Task: estimate the GGA-PBEsol result for the band of the O-H stretch of hydrogen-bonded OH bonded to Si (the higher in wavenumber of 2 such; one mode per cell) at the reacting site after the step Hf-O-H* + AlMe3 → Hf-O-AlMe2* + CH4 (earlier: HfCl4 binds at O-H and loses Cl as HCl, then H2O replaces the grafted group's Cl with OH, releasing HCl (three times)) on α-cristobalite SiO<sub>2</sub>(101) with a single-silanol density of 4.9 nm⁻² (cell area 1.6 nm²) (remark: not checked against measurements; the product may have lower forms).
Answer: I<sub>IR</sub> per cell (E ⊥ surface) 130 km/mol

Q: What does r²SCAN+rVV10 give for the band of the twist of SiH2 bonded to C and Cl (one mode per cell) at the reacting site after the step SiH2Cl2(g) → SiH2Cl* + Cl* (at the two atoms of one dimer (bare Si and bare C)) on Si(001)-2×1 with all other surface sites capped by H (cell area 2.4 nm²) (remark: not checked against measurements; the product may have lower forms)?
A: The I<sub>IR</sub> per cell (E ⊥ surface) is 0.2 km/mol.

Task: estimate the GGA-PBEsol result for the band of the scissor of CH2 bonded to C and Zn (one mode per cell) at the reacting site after the step ZnEt2 → ZnEt* + Et* on Ru(0001) with a (2×2) O adlayer at quarter-monolayer coverage in hcp hollows (cell area 1.0 nm²) (remark: not checked against measurements; the product may have lower forms).
Answer: I<sub>IR</sub> per cell (E ⊥ surface) 0.5 km/mol

Q: What does GGA-PBEsol give for the band of the Si-N stretch of NH2 bonded to Si (mixed with the motion of the slab's own bonds; one mode per cell) at the reacting site before the step N-H* + SiCl4 → N-SiCl3* + HCl on β-Si<sub>3</sub>N<sub>4</sub>(0001) with 6.0 NH<sub>2</sub>/nm² and 6.0 NH/nm² (cell area 1.5 nm²) (remark: not checked against measurements; rough, from few k-points)?
A: The IR intensity per cell summed over both in-plane directions is 160 km/mol.

Q: What does rev-vdW-DF2 give for the band of the antisymmetric Al-C stretch of CH3 bonded to Al (one mode per cell) at the reacting site after the step O-SiMe3* + AlMe3 → O-AlMe2* + SiMe4 (earlier: SiMe3(NMe2) binds at O-H and loses NMe2 as HNMe2) on hydroxylated α-Al2O3(0001), with 15.3 bridging OH per nm² (1.4 nm² cell) (remark: not checked against measurements; the product may have lower forms; less sure, as it couples to atoms that were held)?
A: The I<sub>IR</sub> per cell (E ⊥ surface) is 0.5 km/mol.

Q: What does rev-vdW-DF2 give for the band of the O-H stretch of OH bonded to Ga and In (one mode per cell) at the reacting site before the step O-H* + Si(OEt)4 → O-Si(OEt)3* + EtOH on a-InGaZnO<sub>4</sub> with 6.9 surface OH sites per nm² (cell area 1.2 nm²) (remark: not checked against measurements; one small patch, and a learned potential made the glass)?
A: The I<sub>IR</sub> per cell (E ⊥ surface) is 11 km/mol.

Q: What does GGA-PBEsol give for the band of the Si-O stretch of O bonded to Hf and Si (one mode per cell) at the reacting site after the step O-H* + SiMe3Cl → O-SiMe3* + HCl on hydroxylated monoclinic HfO<sub>2</sub>(-111) slab carrying 2.3 bridging and 2.3 terminal OH groups per square nanometer (cell area 1.3 nm²) (remark: not checked against measurements; the product may have lower forms; rough, from few k-points)?
A: The IR intensity per cell summed over both in-plane directions is 18 km/mol.

Task: estimate the r²SCAN+rVV10 result for the band of the symmetric B-H stretch of BH2 bonded to two Ge (one mode per cell) at the reacting site after the step B2H6(g) → BH3* + BH3(g) (at the two atoms of one dimer (bare Ge and bare Ge)) on otherwise H-covered Ge(001)-2×1 (2.6 nm² cell) (remark: not checked against measurements; the product may have lower forms).
Answer: I<sub>IR</sub> per cell (E ⊥ surface) 25 km/mol

Task: estimate the r²SCAN+rVV10 result for the band of the in-plane vibration of H bonded to three Ir (the lower in wavenumber of 2 such; one mode per cell) at the reacting site after the step SiHMe3 → SiMe3* + H* on uncovered (111) face of iridium (cell area 1.0 nm²) (remark: not checked against measurements; the product may have lower forms).
Answer: I<sub>IR</sub> per cell (E ⊥ surface) 0.0 km/mol

Task: estimate the rev-vdW-DF2 result for the band of the symmetric Si-H stretch of SiH3 bonded to Si (one mode per cell) at the reacting site after the step SiH4(g) → SiH3* + H* (at the two atoms of one dimer (bare Si and bare Si)) on clean Si0.75Ge0.25(001)-2×1 (2.4 nm² cell) (remark: not checked against measurements; the product may have lower forms).
Answer: I<sub>IR</sub> per cell (E ⊥ surface) 4.1 km/mol

Task: estimate the GGA-PBEsol result for the band of the Al-Si stretch of Si bonded to Al and three C (mixed with the motion of the slab's own bonds; 2 modes per cell) at the reacting site before the step SiMe3* → SiMe2* + Me* (earlier: SiMe3(NMe2) dissociates at its bond to NMe2) on bare Al(111) (1.1 nm² cell) (remark: not checked against measurements).
Answer: I<sub>IR</sub> per cell (E ⊥ surface) 1.3 km/mol